Simulation summary

crystal	symmetry	case	method	remark	formation energy E<sub>f</sub> [eV]
SnSi5C6	P3m1	neutral Si-on-C antisite (site 5 of 6), 48-atom cell, from the pure elements	WC	doubtful: it includes the strain energy of another functional's geometry	3.71
PbGeO4	Cmmm	neutral O vacancy (3-fold site), 24-atom cell, from the pure elements	LDA	-	2.62
A15 Ta<sub>3</sub>Ge	Pm-3n	Ge<sub>Ta</sub>[0] defect, 32-atom host supercell, Ta-rich regime	GGA-PBE	-	0.69
monoclinic InGaAl2O6	#8	neutral In antisite on the Al site (site 2 of 2), 30-atom cell, from the pure elements	r2SCAN+D4	doubtful: it includes the strain energy of another functional's geometry	4.50
TaNbCN	R3m	V<sub>N</sub>[0] defect, 28-atom supercell, referenced to the pure elements	PET-OMat-S (machine-learned potential)	-	1.36
InGa<sub>2</sub>Al<sub>2</sub>N<sub>5</sub>	R3m	Cu<sub>i</sub>[0] defect, 30-atom supercell, referenced to the pure elements	LAK	doubtful: it includes the strain energy of another functional's geometry	5.44
WMoS2Te2	P3m1	neutral S vacancy (next to 3 Mo), 24-atom cell, from the pure elements	LDA	doubtful: it includes the strain energy of another functional's geometry	3.81
ferroelectric orthorhombic zirconia	-	V<sub>O</sub>[0] defect (4-fold site), 24-atom host supercell, O-rich regime	GGA-PBE	doubtful: it includes the strain energy of another functional's geometry	5.69
AgAu<sub>7</sub>	Fm-3m	V<sub>Au</sub>[0] defect (next to 12 Au), 32-atom host supercell, Ag-rich regime	r²SCAN	-	0.49
NaCl-type lanthanum antimonide	-	V<sub>La</sub>[0] defect, 32-atom host supercell, Sb-rich regime	MACE-MPA-0 (machine-learned potential)	-	2.57
WMoSeTe3	P3m1	neutral Te vacancy (site 1 of 3), 24-atom cell, from the pure elements	PW91	doubtful: it includes the strain energy of another functional's geometry	2.23
rock-salt ZrN	Fm-3m	neutral N vacancy, 32-atom cell, N-rich	PET-OMat-S (machine-learned potential)	-	3.33
HgZn<sub>7</sub>S<sub>6</sub>Se<sub>2</sub>	Cm	Zn<sub>S</sub>[0] defect (site 5 of 6), 32-atom supercell, referenced to the pure elements	GGA-PBEsol	doubtful: it includes the strain energy of another functional's geometry	4.23
cadmium metaarsenate (CdAs<sub>2</sub>O<sub>6</sub>)	P-31m	As<sub>i</sub>[0] defect, 27-atom supercell, referenced to the pure elements	SevenNet-0 (machine-learned potential)	-	3.68
InGaAs<sub>2</sub>	Pm	As<sub>i</sub>[0] defect, 32-atom supercell, referenced to the pure elements	GGA-PBE	doubtful: it includes the strain energy of another functional's geometry	2.69
Fe4SbAs	P4mm	neutral As interstitial, 24-atom cell, from the pure elements	GGA-PBEsol	doubtful	0.79